Q: What does rev-vdW-DF2//r²SCAN+rVV10 give for the etch step (*O)2Si(OH)2 + H3PO4(g) → (*O)Si(OH)2(OPO(OH)2) + *OH (H3PO4 breaking the Si-O back bond) on hydroxylated α-quartz SiO2(0001) (9.7 geminal silanols/nm²) (1.44 nm² cell) (remark: not checked against measurements)?
A: The reactant adsorption energy (negative if bound) is -0.96 eV, the energy change on forming the product from the separated reactants is 0.14 eV and the reaction energy at the most favourable site found (product relative to separated reactants) is -0.39 eV.

Task: estimate the B2GP-PLYP-D3(BJ)//ωB97X-D3(BJ) result for the electron-induced breakup of a free TeO2Cl2 molecule into structurally rearranged TeO2Cl⁺, a neutral chlorine atom and 2 outgoing electrons (remark: not checked against measurements).
Answer: minimum energy thermochemically required for the reaction at 0 K 11.53 eV

Q: What does LAK + a Boltzmann-Landauer line model give for a polycrystalline fcc Cu interconnect line with 1 nm of nonconducting liner (trench twice as deep as wide, 295 K, diffuse walls, grain length a third of the conductor's width) (remark: not checked against measurements; some of the line model's inputs missed their lab checks; the grain boundaries' resistance may not be converged; the grain boundaries' resistance may depend on the cell)?
A: The unit-length resistance of the line at a trench width of 12 nm is 538 Ω/μm.

Task: estimate the optB88-vdW//r²SCAN+rVV10 result for the reaction Hf(NMe2)4 → C8H23HfN4* + H* (by C-H scission; Hf(NMe2)4 = tetrakis(dimethylamido)hafnium) at a full inhibitor layer of methanesulfonic acid (bound by MeSO3H → CH3SO3* + ½ H2; 5.7 per nm²), less one molecule per cell, on bare Ru(0001) (1.57 nm² cell) (remark: not checked against measurements; a product has no bond to the surface, and might desorb; the inhibitors move aside, over an unknown barrier).
Answer: ΔE_rxn (separated reactants → adsorbed products) -1.64 eV